CaAgSn2 in P4/nmm by r2SCAN meta-GGA -> N(E) within ~0.2 eV of E_F 0.464 states/eV per atom
YTiPd₆ in Pmm2, on the lattice of YTiAu6 by DFT (PBEsol) -> N(E) within ~0.2 eV of E_F 0.549 states/eV per atom
MgYAg2 in P63/mmc by SOGGA11 -> N(E) within ~0.2 eV of E_F 0.720 states/eV per atom
rutile VO₂, +1.2% uniaxial strain along [110] by r2SCAN meta-GGA -> N(E) within ~0.2 eV of E_F 0.461 states/eV per atom, spin polarization near the Fermi level 100 %, maximum spin magnetic moment on a single atom 1.140 μ_B, elastic strain energy 1.909 meV atom⁻¹, uniaxial stress (tension positive) 5.475 GPa
Au₂CuGa₄ in C2/m, at 1 GPa by DFT (PBEsol) -> N(E) within ~0.2 eV of E_F 0.322 states/eV per atom
HfW2Sn in P21/m by DFT (PBEsol) -> N(E) within ~0.2 eV of E_F 0.546 states/eV per atom
Ru₂NiCuAl₆ in Amm2 by DFT (PBEsol) -> N(E) within ~0.2 eV of E_F 0.469 states/eV per atom
CsTaCl₃ in P6₃/mmc by DFT (PBEsol) (remark: doubtful: the k-mesh, or the interpolation on it, may be too coarse) -> N(E) within ~0.2 eV of E_F 0.343 states/eV per atom
Fe₆IrSi in R3̄m by DFT (PBEsol) (remark: doubtful: two programs disagree under PBEsol) -> N(E) within ~0.2 eV of E_F 0.884 states/eV per atom, spin polarization near the Fermi level -14.06 %
Ti₂InN in R3m by MS2 -> N(E) within ~0.2 eV of E_F 0.555 states/eV per atom, Fermi velocity averaged over the Fermi surface 2.845 10⁵ m/s
W₃MoSi₂ in Fmm2, +2% uniaxial strain along [100] by r2SCAN meta-GGA -> N(E) within ~0.2 eV of E_F 0.591 states/eV per atom, elastic strain energy 5.872 meV atom⁻¹, uniaxial stress (tension positive) 6.378 GPa
IrPd₂ in I4/mmm by DFT (PBEsol) -> N(E) within ~0.2 eV of E_F 1.718 states/eV per atom, Fermi velocity averaged over the Fermi surface 3.274 10⁵ m/s, G_VRH 98.67 GPa, modulus of elasticity (Hill average) 262.2 GPa, elastic modulus C11 402.6 GPa, elastic modulus C12 166.1 GPa